Computed values

With PBEsol, we obtain for the (10-10) surface plane of Al3Cu (P-3m1) (slab thickness = 7.2 Å) an electron work function of 3.96 eV.
Calculations on the (10-10) surface plane of CrTiP (P-62m) (slab thickness = 5.5 Å) with PBEsol (remark: doubtful) yield an electron work function of 4.14 eV.
Calculations on the (100) surface plane of Mo5W (P2/m) (slab thickness = 5.4 Å) with PBEsol yield an electron work function of 4.06 eV.
With PW91, we obtain for the (100) surface plane of SnCu2Au (Ama2) (slab thickness = 6.7 Å) an electron work function of 4.48 eV.
With LDA, we obtain for the (11-20) surface plane of Sn2AsI (R-3m) (slab thickness = 8.5 Å) an electron work function of 4.49 eV.
Calculations on the (001) surface plane of IrTiSi2 (P21/m) (slab thickness = 12.0 Å) with PBE yield an electron work function of 4.90 eV.
Calculations on the (10-11) surface plane of GeSb2Te4 (R-3m) (slab thickness = 3.8 Å) with PBEsol yield an electron work function of 4.89 eV.
With PBE, we obtain for the (010) surface plane of PdHfSi (Pnma) (slab thickness = 3.9 Å) an electron work function of 4.49 eV.
With vdW-DF2, we obtain for the (11-20) surface plane of ordered MnS0.5Se0.5 (P3m1) (slab thickness = 8.0 Å) (remark: not the ground state; doubtful) an electron work function of 4.97 eV.
Calculations on the (110) surface plane of SnAuNi2 (Fm-3m) (slab thickness = 8.6 Å) with PBEsol yield an electron work function of 4.86 eV.
With PBE, we obtain for the (001) surface plane of FeSi-type GaPt (slab thickness = 7.5 Å) an electron work function of 4.66 eV.
Calculations on the (0001) surface of VAlO3 (R-3) (18.2 Å film) with r2SCAN yield an electron work function of 3.52 eV.
Calculations on the (111) surface of Al3Zn (Pm-3m) (9.3 Å film) with PBE yield an electron work function of 3.88 eV.
With PBEsol, we obtain for the (100) surface plane of NiPtSi2 (Pmn21) (slab thickness = 5.2 Å) an electron work function of 4.77 eV.
In experiments on HfN (Fm-3m), the work function is 3.7 eV. With PBE, we obtain for the (10-10) surface plane of HfN (P63/mmc) (slab thickness = 10.9 Å) an electron work function of 3.78 eV.
With PBE, we obtain for the (100) surface plane of orthorhombic PdGe (slab thickness = 11.4 Å) an electron work function of 4.61 eV.
With PBE, we obtain for an ultrathin sheet of SnZrS2Se2 an electron work function of 6.21 eV.
Calculations on an ultrathin sheet of Mo6Li2P3Cl3 (Pm) (2L) with LDA (remark: doubtful) yield an electron work function of 4.51 eV.
With r2SCAN, we obtain for Br at the Se position in a sheet of NbSSe (25% Br doping) (remark: doubtful) an electron work function of 5.87 eV.
With PBE, we obtain for the (0001) surface plane of Sn (P63/mmc) (H-terminated 15.3 Å slab) an electron work function of 4.57 eV.
Calculations on the (10-11) surface plane of B6P (R-3m) (slab thickness = 9.5 Å) with PBE yield an electron work function of 5.78 eV.
Calculations on the (001) surface plane of Ni2Pt (Immm) (slab thickness = 11.6 Å) with PBE yield an electron work function of 4.00 eV.
Calculations on the (10-10) surface of Au5CuSn6 (P-3m1) (11.4 Å film) with PBE yield an electron work function of 4.26 eV.
Calculations on the (100) surface plane of NiCo2Si6 (I4/mmm) (slab thickness = 5.6 Å) with PBEsol yield an electron work function of 4.94 eV.